{"formula": "tungsten", "sg": "Im-3m", "case": "in shear on (110) along [1-11], other stresses relaxed", "xc": "RPBE", "remark": "the same calculation in r2SCAN missed its lab check", "ideal shear strength (first peak of the true stress) [GPa]": 16.9}
{"formula": "amorphous Si3N4 with 4.3 NH2 and 4.3 NH per nm²", "case": "tetrakis(dimethylamido)hafnium adsorbed on a full inhibitor layer of methanesulfonic acid (bound by MeSO3H + NH2* → CH3SO3* + NH3; 3.4 per nm²), 1.16 nm² cell, gas at 10 Pa", "xc": "transition-state theory on ωB97M-V//r2SCAN+rVV10", "remark": "not checked against measurements; one patch of a glass that a learned potential made; the slab has a lower form; with estimated vibrations", "log10 of the equilibrium fractional coverage by the intact molecule, ignoring reactions (250 °C)": -10.9}
{"formula": "CH₂CHCH₂/Ir(211)", "case": "1.09 nm² cell", "xc": "r2SCAN+rVV10//rev-vdW-DF2", "remark": "a forced packing, past saturation", "mean formation energy per adsorbate (6.4 per nm², against CH4(g) and H2(g)) [eV]": 2.58, "mean formation energy per adsorbate (7.3 per nm², against CH4(g) and H2(g)) [eV]": 3.06}
{"formula": "clean Ru(0001)", "case": "surface Ru atom (bonded to 9 Ru, and to Cl and Sn of the adsorbate; level with the adsorbate-free surface's top heavy atom) beside reacted SnCl4 (split into Sn (on Ru) and 4 × Cl (on Ru)), coverage 0.99 per nm²", "xc": "r2SCAN on r2SCAN+rVV10 geometries", "remark": "other products may be lower", "Bader charge of Ru (ground state) [e]": 0.05, "Bader charge of Ru (with the core hole, counting its charge) [e]": -0.22}